Computed values

CdSiBi2 (I-42d), uniaxial [100] strain of -1% by GGA-PBEsol -> ΔE vs. the undeformed cell 0.317 meV/atom, longitudinal stress in uniaxial tension (+) or compression (−) -0.304 GPa
Mg3STe2 (P-3m1), under biaxial strain of -1% in the (10-10) plane by LDA+SOC -> ΔE vs. the undeformed cell 1.709 meV/atom, avg. in-plane stress (+ = tension) -1.240 GPa
Mg3Zn3S2Te3Se (Cm), +1% uniaxial strain along [010] by GAM -> ΔE vs. the undeformed cell 0.422 meV/atom, longitudinal stress in uniaxial tension (+) or compression (−) 0.533 GPa
Li2MgCdBiSb (Pmm2), under +5.4% shear between [001] and [100] by r²SCAN+SOC -> ΔE vs. the undeformed cell 6.435 meV/atom, shear stress component 1.497 GPa
MgCaO2 (R-3m), under biaxial strain of -1.6% in the (0001) plane by GGA-PBEsol -> ΔE vs. the undeformed cell 5.443 meV/atom, avg. in-plane stress (+ = tension) -4.895 GPa
Mg4ZnO5 (R-3m), +1.6% biaxial (0001) strain at constant perpendicular cell length by GGA-PBEsol -> ΔE vs. the undeformed cell 5.658 meV/atom, avg. in-plane stress (+ = tension) 6.217 GPa
Rb2TlInO4 (P2/m), under biaxial strain of +1% in the (010) plane by GGA-PBEsol -> ΔE vs. the undeformed cell 1.479 meV/atom, avg. in-plane stress (+ = tension) 1.464 GPa
CsBe4P3 (P4/mmm), uniaxial [100] strain of +1% by LAK -> ΔE vs. the undeformed cell 0.824 meV/atom, longitudinal stress in uniaxial tension (+) or compression (−) 1.548 GPa
Pb6CdSTe6 (R3m), +1.5% biaxial (0001) strain at constant perpendicular cell length by MACE-MPA-0 (machine-learned potential) -> ΔE vs. the undeformed cell 4.097 meV/atom, avg. in-plane stress (+ = tension) 1.266 GPa
C11b Ti2Pd, under biaxial strain of +0.75% in the (110) plane by PET-MAD-S 1.6 (machine-learned potential) -> ΔE vs. the undeformed cell 1.184 meV/atom, avg. in-plane stress (+ = tension) 1.551 GPa
CsO (cesium peroxide) (Cmce), uniaxial [010] strain of +0.75% by r2SCAN meta-GGA -> ΔE vs. the undeformed cell 0.140 meV/atom, longitudinal stress in uniaxial tension (+) or compression (−) 0.229 GPa
Cu4Hg2SiGeS8 (Pm), +1% axial strain along [100] at fixed cross-section by GGA-PBEsol -> ΔE vs. the undeformed cell 0.906 meV/atom, longitudinal stress in uniaxial tension (+) or compression (−) 1.510 GPa
Cd2HgZnSe4 (Cm), under biaxial strain of +1.6% in the (001) plane by Stillinger-Weber (force field) -> ΔE vs. the undeformed cell 4.017 meV/atom, avg. in-plane stress (+ = tension) 1.504 GPa
LiScPtSi (F-43m), under biaxial strain of +2% in the (001) plane by SevenNet-l3i5 (machine-learned potential) -> ΔE vs. the undeformed cell 0.674 meV/atom, avg. in-plane stress (+ = tension) 0.561 GPa
InSbS3 (Cmc21), uniaxial [010] strain of -2.4% by r²SCAN+D3(BJ)-ATM -> ΔE vs. the undeformed cell 1.664 meV/atom, longitudinal stress in uniaxial tension (+) or compression (−) -0.988 GPa
SiS2 (silicon disulfide) (Pna21), under biaxial strain of -0.75% in the (001) plane by SCAN+rVV10 -> ΔE vs. the undeformed cell 0.927 meV/atom, avg. in-plane stress (+ = tension) -0.816 GPa
La6LuScO2 (Fm-3m), under biaxial strain of +0.5% in the (001) plane by MACE-MPA-0 (machine-learned potential) -> ΔE vs. the undeformed cell 0.333 meV/atom, avg. in-plane stress (+ = tension) 0.388 GPa
GaAl4N2As3 (R3m), under biaxial strain of -0.75% in the (0001) plane by PET-MAD-S 1.6 (machine-learned potential) -> ΔE vs. the undeformed cell 1.064 meV/atom, avg. in-plane stress (+ = tension) -1.333 GPa
nine-layer rhombohedral barium ruthenate, uniaxial [0001] strain of +1.6% by HSE12s+SOC -> ΔE vs. the undeformed cell 2.373 meV/atom, longitudinal stress in uniaxial tension (+) or compression (−) 3.510 GPa
Sb2SO6 (C2/c), under biaxial strain of -2.25% in the (010) plane by PET-MAD-S 1.6 (machine-learned potential) -> ΔE vs. the undeformed cell 2.432 meV/atom, avg. in-plane stress (+ = tension) -1.262 GPa
ScCo4Zn (F-43m), uniaxial [111] strain of +3% by PET-OMat-S (machine-learned potential) -> ΔE vs. the undeformed cell 5.216 meV/atom, longitudinal stress in uniaxial tension (+) or compression (−) 4.293 GPa
InAl3N4 (P3m1), uniaxial [0001] strain of +1% by GGA-PBEsol -> ΔE vs. the undeformed cell 1.057 meV/atom, longitudinal stress in uniaxial tension (+) or compression (−) 3.041 GPa
Co4PtAl5 (P4/mmm), +3.38% shear strain between [110] and [001] by MACE-MPA-0 (machine-learned potential) -> ΔE vs. the undeformed cell 5.114 meV/atom, shear stress component 3.990 GPa
Hf6PtAl2 (P-62m), under biaxial strain of -1% in the (11-20) plane by SevenNet-0 (machine-learned potential) -> ΔE vs. the undeformed cell 0.929 meV/atom, avg. in-plane stress (+ = tension) -0.732 GPa
Ag2Ga2S3Te (C2), under biaxial strain of -0.75% in the (010) plane by GGA-PBEsol -> ΔE vs. the undeformed cell 0.528 meV/atom, avg. in-plane stress (+ = tension) -0.491 GPa
CuGaCl4 (I-4), +2% biaxial (001) strain at constant perpendicular cell length by r2SCAN meta-GGA -> ΔE vs. the undeformed cell 1.041 meV/atom, avg. in-plane stress (+ = tension) 0.316 GPa
InAl4N5 (R-3m), +1.6% biaxial strain in the (0001) plane, other dimensions held by GGA-PBEsol -> ΔE vs. the undeformed cell 8.965 meV/atom, avg. in-plane stress (+ = tension) 9.584 GPa
ScGaAl2N4 (P3m1), uniaxial [0001] strain of +1% by PET-OMat-S (machine-learned potential) -> ΔE vs. the undeformed cell 0.866 meV/atom, longitudinal stress in uniaxial tension (+) or compression (−) 2.427 GPa
Tl2Ga2Se3Te (R3m), +2.4% biaxial strain in the (0001) plane, other dimensions held by r²SCAN+D3(BJ) -> ΔE vs. the undeformed cell 8.927 meV/atom, avg. in-plane stress (+ = tension) 1.941 GPa
LaCoNiP2 (I-4m2), under biaxial strain of +1% in the (001) plane by PET-OMat-S (machine-learned potential) -> ΔE vs. the undeformed cell 1.037 meV/atom, avg. in-plane stress (+ = tension) 0.106 GPa
3R-MoS2 (R3m), +2.4% shear strain between [1-100] and [0001] by DFT-LDA -> ΔE vs. the undeformed cell 0.753 meV/atom, shear stress component 0.609 GPa
ScIn2AlN4 (R3m), under biaxial strain of +2% in the (0001) plane by r2SCAN meta-GGA -> ΔE vs. the undeformed cell 12.58 meV/atom, avg. in-plane stress (+ = tension) 8.973 GPa